{"formula": "Ca₂SiSe₄", "sg": "#11", "case": "cell parameters taken from Ca₂SiS₄", "xc": "r²SCAN", "hole mass (harmonic mean over directions) [m_e]": 0.452}